{"compound": "trigonal Ga2AlIn3Sb6", "space_group": "P31m, #157", "method": "AM05", "calculated band gap [eV]": 0.00}
{"compound": "W3CrB4", "space_group": "Imm2", "system": "(100) surface, 7.7 Å film", "method": "SG4", "calculated band gap [eV]": 0.00}
{"compound": "GaPt2Y", "system": "(10-10)-oriented film, roughly 11 angstroms thick, using the ordered phase's crystallographic axes", "method": "DFT (r2SCAN)", "calculated band gap [eV]": 0.00}
{"compound": "Zr6VGa2", "space_group": "P-62m", "system": "(10-10) surface, 19.6 Å film", "method": "hybrid DFT (HSE06)", "calculated band gap [eV]": 0.00}
{"compound": "rhombohedral Al2NP", "space_group": "R3m, #160", "method": "hybrid DFT (HSE06)", "calculated band gap [eV]": 0.31}
{"compound": "orthorhombic AlInAsSb", "space_group": "Pmmn, #59", "system": "(100) surface plane, 22.5 Å slab", "method": "hybrid DFT (HSE06)", "calculated band gap [eV]": 0.00}
{"compound": "GeTe", "space_group": "R-3m", "system": "sheet, 3 layers", "measured": "bulk GeTe (R3m): optical gap 0.8 eV (crystalline, approximate absorption edge, probably Burstein-shifted above the true gap)", "method": "MS1", "remark": "doubtful: the gap is so narrow that the bands may be crossed or inverted", "calculated band gap [eV]": 0.06}
{"compound": "cubic AlAg", "space_group": "Fd-3m, #227", "system": "(001) surface plane, 4.0 Å slab", "method": "hybrid DFT (HSE06)", "calculated band gap [eV]": 0.00}